Computed values

Calculations on monoclinic TeSe2 (space group C2) with r2SCAN+rVV10 shifted to the HSE06 gap yield a long-wavelength index of refraction of 3.85, an optical dielectric constant of 14.8, a n(589 nm) of 4.55, a long-wavelength refractive-index anisotropy of 0.815, a birefringence at a wavelength of 589 nm of 1.193 and an energy at which direct absorption first reaches 1 per micrometre of 1.26 eV.